Calculated properties

NaAlSnP2 [P3m1] | DFT-HSE06 | calculated least direct gap: 2.03 eV